Simulation summary

Crystal  Functional  Volume per atom [Å3/atom]
wurtzite beryllium monosulfide  PET-OMat-S (machine-learned potential)  14.5